Computed values

| compound | space group | system | functional | remark | result |
|---|---|---|---|---|---|
| HfGe2SiO8 | #65 | - | DFT-PBEsol | - | volume per atom 9.7 Å³/atom |
| SnWO5 | #6 | - | DFT-HSE06 | - | calculated band gap E_g 1.81 eV |
| ordered Mg0.8Zn0.2O | #166 | uniaxial strain ∥ [0001]: -1% | vdW-DF | - | calculated band gap E_g 3.87 eV |
| Fe7Co | #229 | - | DFT-PBE | - | net magnetization 2.29 μ_B/atom |
| InGaAs2 | R-3m | - | PBE+D4 | - | density of electronic states g(E) within roughly 0.2 eV on either side of the Fermi level 0.548 states/eV per atom; Fermi velocity averaged over the Fermi surface 7.795 10⁵ m/s |
| Ba2GaPO6 | Pmm2 | - | DFT-r2SCAN | doubtful: it includes the strain energy of another functional's geometry | enthalpy of formation -2.51 eV atom⁻¹ |
| Cs2O | #166 | -1% equibiaxial strain in (0001) | DFT-PBE | - | lowest zone-center optical phonon frequency (negative if imaginary) 47.08 cm⁻¹ |
| Al2B2N3P | #187 | - | DFT (LDA) | - | effective mass of electrons 0.20 m₀ |
| ordered InSb0.25As0.75 | #215 | - | MS2 | - | enthalpy of formation -0.18 eV atom⁻¹ |
| LaYCo4P4 | #12 | FM spin arrangement | WC | - | net magnetization 0.30 μ_B/atom |
| TaWS4 | P-6m2 | - | DFT-PBE | doubtful: it includes the strain energy of another functional's geometry | enthalpy of formation -1.00 eV atom⁻¹ |
| Ti3Nb2VN6 | Amm2 | - | DFT-PBE | - | volume per atom 9.8 Å³/atom |
| Si4Ge3C | #215 | - | DFT-PBE | - | total density of states (TDOS) at E_F 0.038 states/eV per atom |
| CrFeCoSi | F-43m | at 10 GPa | DFT-PBE | - | density of electronic states g(E) within roughly 0.2 eV on either side of the Fermi level 0.865 states/eV per atom; Fermi velocity averaged over the Fermi surface 1.699 10⁵ m/s; spin polarisation near the Fermi level 22.78 %; maximum local spin moment 2.208 Bohr magnetons |
| ordered Hg0.75Zn0.25 | #221 | - | PBE+SOC | - | density of electronic states g(E) within roughly 0.2 eV on either side of the Fermi level 0.330 states/eV per atom; Fermi velocity averaged over the Fermi surface 11.81 10⁵ m/s |
| GdCo9Si4 | #140 | - | PBE+U | - | maximum local spin moment 6.930 Bohr magnetons |